Task: estimate the WC result for Ba3 S1 Se1 Te1 in #10 (superlattice, 1/1 stacking) (remark: doubtful).
Answer: mean electron mass 0.33 electron masses

Task: estimate the SCAN result for Ca2SiGeO6 in Fm-3m (1 + 1 superlattice).
Answer: mean electron mass 0.31 electron masses

Task: estimate the r2SCAN meta-GGA result for CaPb$_2$Se$_3$ in Immm.
Answer: mean electron mass 0.24 electron masses

Task: estimate the GAM result for BaOSrTe in Pma2 (2/2 superlattice).
Answer: mean electron mass 0.40 electron masses

Q: What does DFT-LDA give for zinc-blende ZnSe in F-43m?
A: The mean electron mass is 0.08 electron masses.
When it is measured, the electron mass is 0.14 m_e (zincblende).

Q: What does DFT-LDA give for Ag$_2$Bi$_2$S$_3$Se$_3$Sr$_2$ in Pm (1/1 superlattice)?
A: The mean electron mass is 0.26 electron masses.

Task: estimate the LMBJ result for AcFHI in R3m.
Answer: mean electron mass 1.14 electron masses

Task: estimate the r2SCAN-L result for SSeY in Pmmm (1/1 superlattice).
Answer: mean electron mass 0.34 electron masses

Q: What does DFT (PBEsol) give for ordered Sc$_{0.5}$In$_{0.5}$N in Pmm2 (3/3 superlattice)?
A: The mean electron mass is 0.25 electron masses.

Q: What does DFT (PBEsol) give for PbS$_6$SnTh$_2$ in Pm (1/1 superlattice)?
A: The mean electron mass is 1.17 electron masses.

Q: What does r2SCAN meta-GGA give for AlGaN$_4$Sc$_2$ in Pm (1/1 superlattice)?
A: The mean electron mass is 0.35 electron masses.

Q: What does WC give for NaCaSb in F-43m?
A: The mean electron mass is 0.54 electron masses.

Task: estimate the AK13 result for delafossite AgAlO2 in R-3m.
Answer: mean electron mass 0.56 electron masses

Q: What does HSE06 hybrid DFT give for N$_2$NbSc in R3m?
A: The mean electron mass is 0.63 electron masses.

Task: estimate the DFT (PBEsol) result for CsRbH2Te2 in Pm (1 + 1 superlattice) (remark: doubtful).
Answer: mean electron mass 0.49 electron masses

Task: estimate the DFT (PBEsol) result for ordered InBr$_{0.5}$Cl$_{0.5}$ in Pmmn (2/2 superlattice) (remark: doubtful).
Answer: mean electron mass 0.24 electron masses

Q: What does HSE06 hybrid DFT give for C$_2$CuK in P4/mmm?
A: The mean electron mass is 0.57 electron masses.

Q: What does DFT-LDA give for ordered GeS$_{0.25}$Se$_{0.75}$ in Pm (remark: doubtful)?
A: The mean electron mass is 0.25 electron masses.

Q: What does HSE06 hybrid DFT give for AgCdP$_2$Sc in P3m1?
A: The mean electron mass is 0.59 electron masses.

Task: estimate the MGGAC result for AsB$_2$P in P$\bar{4}$m2 (4/4 superlattice).
Answer: mean electron mass 0.34 electron masses

Q: What does GLLB-SC give for chalcopyrite ZnSnP2 in I-42d?
A: The mean electron mass is 0.10 electron masses.

Q: What does DFT (PBEsol) give for CsScCdS3 in Cmcm (remark: doubtful)?
A: The mean electron mass is 1.50 electron masses.

Q: What does r2SCAN meta-GGA give for BiO$_3$Y in P3m1 (1/1 superlattice)?
A: The mean electron mass is 0.55 electron masses.

Task: estimate the r2SCAN meta-GGA result for Mg2Cd2Hg2S4TeSe in Cm (2 + 2 superlattice).
Answer: mean electron mass 0.14 electron masses